compound  case  theory  remark  result
TiN(100) + 1.4 H/nm² (adsorbed on the bare surface)  removal of one surface atom as TiH(g), A = 0.71 nm² per surface cell  r2SCAN+rVV10  not checked against measurements; an upper bound  E_rem, lowest value among the sites found, any ligands sourced from the surface 8.02 eV
polar orthorhombic HfO2 (space group 29) with a cation-site Ce fraction of 6.25%  film orientation (111), biaxial strain 0%, one Hf30Ce2O64 SQS, switching path: uniform, via Pbcm, oxygen through the cation planes  r2SCAN+rVV10  this method missed its lab check; real films switch at far lower fields  ideal coercive field from the steepest point of the switching energy profile, forward 17.3 MV/cm; intrinsic coercive field from the maximum slope of the switching path, backward 17.4 MV/cm
m-HfO2 (P21/c) with Zr on 25% of cation sites, arranged so the dopants fill neighbouring cation planes in turn, the planes normal to the polar phase's b axis  fully relaxed Hf24Zr8O64 supercell  DFT (r2SCAN)  not checked against measurements  energy above the polar orthorhombic phase (Pca2_1) -58.5 meV per formula unit
bare NiAl(110)  reaction Hf(NMe2)4 → C8H23HfN4* + H* (by C-H scission; Hf(NMe2)4 = tetrakis(dimethylamido)hafnium) at a full inhibitor layer of aniline (bound by aniline → C6H6N* + ½ H2; 4.3 per nm²), 0.92 nm² cell  rev-vdW-DF2//r2SCAN+rVV10  not checked against measurements; a higher saddle may lie on the way; an unconfirmed saddle; the inhibitors move aside, over an unknown barrier  transition-state energy relative to the separated reactants 2.54 eV; activation barrier from the adsorbed state 3.22 eV; change in transition-state energy due to the inhibitor (inhibited − uninhibited, most favorable site on each) 3.67 eV
amorphous In-Ga-Zn oxide (In:Ga:Zn = 10:1:1)  O atom (bonded to 2 In and 1 Ga; 2.76 Å from the defect) at an O vacancy holding two H (charge +2; as one H on metal and a hydroxyl; the missing O was bonded to 3 In; nearest metals In at 1.8 Å, In at 2.3 Å, In at 2.3 Å, In at 3.2 Å and In at 3.6 Å)  DFT (r2SCAN)  not checked against measurements; a learned potential made the glass; without the cell's charged background, about 0.2 eV higher per unit of positive charge; with the core hole its sign may differ  O 1s binding energy shift in the initial-state approximation, relative to the O mean in the pristine film 0.92 eV; O 1s binding energy shift in the initial-state approximation, relative to the same atom without the defect 0.07 eV
the reaction WBr5* + SiCl3* → WBr4* + SiBrCl3* on Si-terminated tetragonal WSi2(112)  -  harmonic transition-state theory on RPBE//rev-vdW-DF2  further bonds break past the saddle  log10(kf/s⁻¹) at 200 °C, per site at unit coverages -9.2; log10(kf/s⁻¹) at 300 °C, per site at unit coverages -5.5; log10(kf/s⁻¹) at 400 °C, per site at unit coverages -2.9
gaseous In(O2CH)  name: (formato)indium  binary-encounter-Bethe (BEB) theory on Hartree-Fock orbitals with an ωB97M-V threshold  not checked against measurements  total electron-impact ionization cross section Q_ion(10 eV) 0.130 Å²; total electron-impact ionization cross section Q_ion(12 eV) 0.494 Å²; total electron-impact ionization cross section Q_ion(15 eV) 1.29 Å²; total electron-impact ionization cross section Q_ion(20 eV) 2.75 Å²; total electron-impact ionization cross section Q_ion(30 eV) 5.07 Å²; total electron-impact ionization cross section Q_ion(50 eV) 7.44 Å²
ligand exchange [Hf(OH)4(H2O)2] + C2H6O2 → [Hf(C2H5O2)(OH)3(H2O)] + 2 H2O in water  ligand, in any protonation state: ethylene glycol  ωB97M-V/SMD//B3LYP-D4 with no outer waters  not checked against measurements, and ωB97M-V/SMD's mean absolute error on binding constants is 8.1 log units  common logarithm of the reaction equilibrium constant at 25 °C 1.2; ΔG°_rxn(25 °C) -7.0 kJ mol⁻¹
cation-anion co-doped bulk AlN in the graphite-like hexagonal phase (sheets held planar, Mg replacing 4.17% of cations and O replacing 4.17% of anions)  σ = 0, single SQS configuration, Al46Mg2N46O2  DFT (r2SCAN)  not checked against measurements  total energy difference with respect to the wurtzite phase 203.8 meV per formula unit
an O vacancy holding two H in amorphous In-Ga-Zn oxide (In:Ga:Zn = 2:1:3)  mean over sites, Fermi level at the conduction band minimum, against ½O2 and ½H2  HISS  a learned potential made the glass; not checked against measurements  formation energy in charge state +2 3.13 eV; formation energy in charge state 0 3.91 eV
otherwise H-covered Si(001)-2×1  reaction SbH3(g) → SbH2* + H* (dissociative adsorption) at the two atoms of one dimer (bare Ge and bare Ge), 2.36 nm² cell  r2SCAN+rVV10  not checked against measurements  energy of adsorption before reaction, with negative values for bound states -0.77 eV; E(product) − E(separated reactants) -2.24 eV
CH2NH2(ads) → CHNH2(ads) + H(ads) on Al-terminated Al3Ta(110)  -  harmonic transition-state theory on rev-vdW-DF2  this method missed its lab check on barriers  log10 k_fwd (s⁻¹) at 200 °C -1.6; log10 k_fwd (s⁻¹) at 300 °C 0.9; log10 k_fwd (s⁻¹) at 400 °C 2.7; lg(k_rev/s⁻¹) at 300 °C, site-normalised, unit coverages 9.1
amorphous InGaZnO_x (In/Ga/Zn molar ratio 2/1/1)  In atom (bonded to 6 O; 2.62 Å from the defect) at interstitial H (charge -1; as a hydroxyl; nearest metals In at 2.6 Å, Zn at 2.6 Å, In at 2.6 Å, In at 2.6 Å and Zn at 2.7 Å)  DFT (r2SCAN)  not checked against measurements; a learned potential made the glass; it may ionize in a larger cell; metals trap two of the electrons, and in HSE06 such forms are almost never as stable as charge +1; without the cell's charged background, about 0.2 eV higher per unit of positive charge; with the core hole its sign may differ  In 1s binding energy shift in the initial-state approximation, relative to the In mean in the pristine film -0.05 eV; In 1s binding energy shift in the initial-state approximation, relative to the same atom without the defect 0.04 eV
HfO2:Al,Ce (Pbcn, cation fractions 6.25% Al and 3.12% Ce, compensating V_O on 1.56% of O sites)  σ = 0, single SQS configuration, Hf29Al2CeO63  DFT (r2SCAN)  not checked against measurements  shortest pseudocubic lattice parameter 4.922 Å; bpc (apc ≤ bpc ≤ cpc) 5.195 Å; longest edge of the pseudocubic cell 5.685 Å
Fe-doped 2H-WSe2 monolayer (free-standing) with Fe replacing W and a neighbouring adsorbed H atom  -  rev-vdW-DF2  the same atoms are lower as another defect; its spin or shape changed in this method; such values missed their lab check  (+/0) charge transition level above the VBM 0.32 eV; (+/0) charge transition level below the CBM 1.28 eV; (+1/0) transition level referenced to vacuum -5.00 eV; (0/-) charge transition level above the VBM 1.17 eV; (0/-) charge transition level below the CBM 0.43 eV; (0/-1) transition level referenced to vacuum -4.14 eV
gaseous GeH(NMe2)2  name: bis(dimethylamido)hydridogermanium  binary-encounter-Bethe (BEB) theory on Hartree-Fock orbitals with an ωB97M-V threshold  not checked against measurements  total electron-impact ionization cross section Q_ion(50 eV) 18.2 Å²; total electron-impact ionization cross section Q_ion(70 eV) 19.2 Å²; total electron-impact ionization cross section Q_ion(100 eV) 18.6 Å²; total electron-impact ionization cross section Q_ion(200 eV) 14.7 Å²; total electron-impact ionization cross section Q_ion(500 eV) 8.54 Å²; total electron-impact ionization cross section Q_ion(1000 eV) 5.16 Å²